Simulation summary

Task: estimate the rev-vdW-DF2 result for the surface reaction SiH3SiHSiH3(a) → SiH3SiH(a) + SiH3(a) over Ni-terminated Ni2Si(100) (δ phase, axes b < a < c) (remark: this method missed its lab check; a bond is so stretched that an adsorbate may be little more than its pieces; the barrier may be too low, as DFT didn't follow the whole path; only an estimate, as no saddle converged).
Answer: activation barrier from the adsorbed reactant 0.47 eV

Task: estimate the rev-vdW-DF2 result for the reaction CCCCC* → CCCC* + C* on Ru(10-15) (remark: this method missed its lab check).
Answer: activation barrier from the adsorbed reactant 1.06 eV

Task: estimate the rev-vdW-DF2 result for CH2C(O)CHCCH(ads) → CH2C(O)CHC(ads) + CH(ads) on Mo(110) (remark: this method missed its lab check).
Answer: activation barrier from the adsorbed reactant 0.91 eV

Task: estimate the RPBE//rev-vdW-DF2 result for the reaction MoF6* → MoF5* + F* on Si-terminated Mo3Si(110) (remark: the barrier may be too low, as DFT didn't follow the whole path).
Answer: activation barrier from the adsorbed reactant 1.03 eV and energy of the transition state relative to the gas-phase reactant -0.22 eV

Q: What does optB88-vdW//rev-vdW-DF2 give for O transfer from adsorbed cyclo[CH(O)CHCH2CH2CHCH] to the Ir(211) surface to form adsorbed chd (chd: 1,3-cyclohexadiene) (remark: the same calculation in rev-vdW-DF2 missed its lab check)?
A: The activation barrier from the adsorbed reactant is 0.95 eV.

Q: What does optB88-vdW//rev-vdW-DF2 give for the reaction AlCpCl* → AlCl* + (Cp)* on Al/Sc-terminated Al3Sc(111) (remark: the same calculation in rev-vdW-DF2 missed its lab check)?
A: The activation barrier from the adsorbed reactant is 0.35 eV.

Task: estimate the RPBE//rev-vdW-DF2 result for the reaction Mo(N(CH3)2)4(NH2)* → Mo(N(CH3)2)3(NH2)* + N(CH3)2* on Mo/N-terminated β-Mo2N(001).
Answer: activation barrier from the adsorbed reactant 0.02 eV

Q: What does optB88-vdW//rev-vdW-DF2 give for the reaction Co(Me-amd)2* → Co(CH3NC(CH3)NCH2)(Me-amd)* + H* on Co(0001) (Me-amd: N,N'-dimethylacetamidinate) (remark: the same calculation in rev-vdW-DF2 missed its lab check)?
A: The activation barrier from the adsorbed reactant is 0.78 eV and the energy of the transition state relative to the gas-phase reactant is -2.63 eV.

Task: estimate the rev-vdW-DF2 result for scission of surface-bound CH3N(C)CH2CH2N(CH)CH3 into surface-bound CH3N(C)CH2CH2NCH3 and CH on the Al/Ni termination of NiAl(110) (remark: this method missed its lab check).
Answer: activation barrier from the adsorbed reactant 0.72 eV

Q: What does r²SCAN+rVV10//rev-vdW-DF2 give for the reaction N2H4* → NH2NH* + H* on Rh(111) precovered with 1.3 acac per nm² (1.57 nm² cell, acac: acetylacetonate) (remark: the same calculation in rev-vdW-DF2 missed its lab check on clean surfaces' barriers; the slab's lower magnetic state isn't used)?
A: The activation barrier from the adsorbed reactant is 1.02 eV and the reverse activation barrier from the separately adsorbed products is 1.31 eV.

Task: estimate the rev-vdW-DF2 result for PH* → H* + P* on Al-terminated RuAl(100) (remark: this method missed its lab check).
Answer: activation barrier from the adsorbed reactant 0.12 eV

Q: What does RPBE//rev-vdW-DF2 give for the reaction Ti(N(CH3)2)Cl2* → Ti(N(CH3)2)Cl* + Cl* on N/Ti-terminated TiN(100)?
A: The activation barrier from the adsorbed reactant is 0.95 eV.

Task: estimate the r²SCAN+rVV10//rev-vdW-DF2 result for Ta(NH2)Br* decomposition to TaBr* and NH2* over the N-terminated (10-11) facet of epsilon-TaN (remark: the same calculation in rev-vdW-DF2 missed its lab check).
Answer: activation barrier from the adsorbed reactant 0.70 eV

Task: estimate the RPBE//rev-vdW-DF2 result for the reaction Ir(Cp)* → Ir(cyclo[CCHCHCHCH])* + H* on Si-terminated IrSi(011) (axes b < a < c).
Answer: activation barrier from the adsorbed reactant 1.93 eV

Q: What does r²SCAN+rVV10//rev-vdW-DF2 give for surface decomposition of SiF2I* to SiFI* + F* on the Si termination of tetragonal-phase MoSi2(112) (remark: the same calculation in rev-vdW-DF2 missed its lab check; only an estimate, as no saddle converged)?
A: The activation barrier from the adsorbed reactant is 0.33 eV.

Q: What does r²SCAN+rVV10//rev-vdW-DF2 give for cleavage of hydrogen from surface-bound AlH(CH3)2I, with Al(CH3)2I and H both staying adsorbed, on Al3Ta(110) terminated by aluminum (remark: the same calculation in rev-vdW-DF2 missed its lab check; the saddle is mainly another motion than the bond's breaking)?
A: The activation barrier from the adsorbed reactant is 0.39 eV.

Task: estimate the r²SCAN+rVV10//rev-vdW-DF2 result for the reaction PF3* → PF2* + F* on Si-terminated NiSi2(111) (remark: the same calculation in rev-vdW-DF2 missed its lab check).
Answer: activation barrier from the adsorbed reactant 0.81 eV and energy of the transition state relative to the gas-phase reactant 0.47 eV

Task: estimate the r²SCAN+rVV10//rev-vdW-DF2 result for SiHCH3* dissociation to CH3* and SiH* on the silicon-terminated (021) surface of C49-phase TiSi2 (a < c < b setting) (remark: the same calculation in rev-vdW-DF2 missed its lab check).
Answer: activation barrier from the adsorbed reactant 1.26 eV

Q: What does rev-vdW-DF2 give for the surface reaction SiH3SiH2SiH2_ads → SiH2SiH2_ads + SiH3_ads on tetragonal WSi2(112), Si termination (remark: this method missed its lab check)?
A: The activation barrier from the adsorbed reactant is 0.73 eV.

Q: What does rev-vdW-DF2 give for CCCHCHCHCHCHO(ads) → CCCHCHCHCHCO(ads) + H(ads) on the Cu(111) surface (remark: this method missed its lab check)?
A: The activation barrier from the adsorbed reactant is 1.34 eV.

Q: What does rev-vdW-DF2 give for CH3CHC(O)CHCHCHCH(ads) → CH2CHC(O)CHCHCHCH(ads) + H(ads) on the Ni(111) surface (remark: this method missed its lab check; close to its periodic image, so may depend on the cell's size)?
A: The activation barrier from the adsorbed reactant is 0.53 eV.

Q: What does rev-vdW-DF2 give for the reaction Ti(N(CH3)2)2Cl2* → Ti(N(CH3)2)Cl2* + N(CH3)2* on Al-terminated γ-TiAl(110) (remark: this method missed its lab check)?
A: The activation barrier from the adsorbed reactant is 0.67 eV and the energy of the transition state relative to the gas-phase reactant is -1.66 eV.

Q: What does rev-vdW-DF2 give for SiHF2* -> SiF2* + H* on PtSi(011) with Si termination, in the b < a < c setting (remark: this method missed its lab check)?
A: The activation barrier from the adsorbed reactant is 0.44 eV.

Q: What does r²SCAN+rVV10//rev-vdW-DF2 give for the dissociation of Al(N(CH3)2)3Cl* into Al(N(CH3)2)2Cl* and N(CH3)2* on Al/Rh-terminated RhAl(110) (remark: the same calculation in rev-vdW-DF2 missed its lab check; the barrier may be too low, as DFT didn't follow the whole path)?
A: The activation barrier from the adsorbed reactant is 0.70 eV.

Q: What does rev-vdW-DF2 give for ligand loss from adsorbed Al(CH3CH(CH2)CH3) yielding one Al adatom and adsorbed CH3CH(CH2)CH3 on Al-terminated Al3Ti(110) (remark: this method missed its lab check)?
A: The activation barrier from the adsorbed reactant is 1.08 eV.

Task: estimate the rev-vdW-DF2 result for the reaction Al(Me-amd)Cl* → AlCl* + Me-amd* on Al-terminated θ-CuAl2(001) (Me-amd: N,N'-dimethylacetamidinate) (remark: this method missed its lab check; the saddle has no imaginary mode on a rigid slab).
Answer: activation barrier from the adsorbed reactant 0.53 eV

Q: What does optB88-vdW//rev-vdW-DF2 give for CH3CH2C* dissociation to CH3CHC* + H* on the NiSi(111) surface exposing both Ni and Si (remark: the same calculation in rev-vdW-DF2 missed its lab check)?
A: The activation barrier from the adsorbed reactant is 0.76 eV.

Q: What does r²SCAN+rVV10//rev-vdW-DF2 give for the decomposition CH3CC* → CH2CC* + H* over MnP-structured RhSi (011), Si termination, axes b < a < c (remark: the same calculation in rev-vdW-DF2 missed its lab check)?
A: The activation barrier from the adsorbed reactant is 1.96 eV.

Task: estimate the optB88-vdW//rev-vdW-DF2 result for the elementary step CHCHC* → CHC* + CH* on the Ru/Si-terminated (110) surface of RuSi in the CsCl structure type (remark: the same calculation in rev-vdW-DF2 missed its lab check).
Answer: activation barrier from the adsorbed reactant 1.61 eV